Calculated properties

Sc-doped layered hexagonal AlN (20.8% of cation sites, layers held flat), fully relaxed, single Al38Sc10N48 SQS by LDA → a-axis lattice parameter 3.358 Å, lattice constant c 4.189 Å
gaseous SnCl2(NH2)2, name: diamidodichlorotin by binary-encounter-Bethe (BEB) theory on Hartree-Fock orbitals with an ωB97M-V threshold (remark: not checked against measurements) → total electron-impact ionization cross section Q_ion(100 eV) 13.7 Å², total electron-impact ionization cross section Q_ion(200 eV) 10.7 Å², total electron-impact ionization cross section Q_ion(500 eV) 6.23 Å², total electron-impact ionization cross section Q_ion(1000 eV) 3.75 Å²
acetone adsorbed on bare NiAl(110), coverage 1.08 per nm², intact by vdW-DF2 (remark: the same calculation in r2SCAN+rVV10 missed its lab check) → energy of adsorption, negative when adsorption is favorable -0.40 eV
tetragonal Au2Be (space group #139), cell and coordinates from the r²SCAN meta-GGA by PBEsol + Boltzmann transport with a constant relaxation time (remark: the same calculation in r2SCAN missed its lab check on Hall coefficients for a constant mean free path; the mean Hall coefficient's sign depends on the scattering that is assumed) → initial slope dρ_H/dB of the ordinary Hall resistivity for B ∥ a at 295 K (negative if electron-like) -0.454 ×10⁻¹⁰ m³/C, ordinary Hall resistivity per unit field ρH/B at 295 K for weak B along c (negative for electron-like conduction) -0.027 ×10⁻¹⁰ m³/C, orientationally averaged weak-field ordinary Hall coefficient at 295 K -0.311 ×10⁻¹⁰ m³/C
a-InGaZnO4 cooled at a rate of 3 × 10¹² K/s, O atom (bonded to 1 In, 1 Ga and 1 Zn; 3.53 Å from the defect) at interstitial H (charge +1; as a hydroxyl; nearest metals Zn at 2.4 Å, Zn at 2.5 Å, In at 2.6 Å, Ga at 2.9 Å and In at 3.0 Å) by HSE06 on r2SCAN geometries (remark: such values missed their lab check; a learned potential made the glass; includes a lasting rearrangement of the glass) → nuclear quadrupole coupling constant C_Q of ¹⁷O 4.71 MHz
alpha-quartz SiO2, hydrogen in an interstitial position complexed with hydrogen in an interstitial position (H_i–H_i), spin-1/2 center with charge -1 and roughly C2 symmetry by DD-PBE0 on HSE06 geometries (remark: this charge is never the stable one) → spin population summed over all H atoms 0.82 electrons, spin population summed over all O atoms 0.13 electrons, spin population summed over all Si atoms 0.05 electrons
reaction Ru(cymene)(chd)* → Ru(cyclo[C(CH(CH3)2)CHCHC(CH2)CHCH])(chd)* + H* on Ru(0001) precovered with 5.0 H per nm², 1.59 nm² cell, chd: 1,3-cyclohexadiene, cymene: p-cymene by harmonic transition-state theory on optB88-vdW//rev-vdW-DF2 (remark: the same calculation in rev-vdW-DF2 missed its lab check on clean surfaces' barriers; the search may have missed a lower arrangement of the layer; any barrier to entering the layer is left out; may be too fast, as any rise to the separated fragments isn't counted) → log10 of the reactive sticking probability at 300 °C, assuming no blocking by the layer 0.0
Si(111) with one H bonded to every outermost Si atom, etch step (*Si)3SiH + HCl(g) → (*Si)3SiCl + H2(g) (HCl replacing H), A = 1.15 nm² per surface cell by HSE06-D3(BJ)//r2SCAN+rVV10 (remark: not checked against measurements) → E_ads of the reactant prior to reaction (more negative = stronger binding) -0.17 eV, reaction energy from the separated reactants to the separated products -0.85 eV, energy change from the separated reactants to the products as adsorbed, desorption not included -0.90 eV, reaction energy of the product desorption step 0.05 eV